DFT results

| Crystal | System | Method | Remark | Energy required for desorption of the etch product [eV] |
|---|---|---|---|---|
| amorphous HfF4 (a-HfF4) | reaction HfI* + 3 F* → Hf vacancy + HfF3I(g) at a top Hf atom (originally bonded to 6 F), cell area 1.39 nm² | rev-vdW-DF2//r²SCAN+rVV10 | not checked against measurements; one site of one small amorphous model | 2.22 |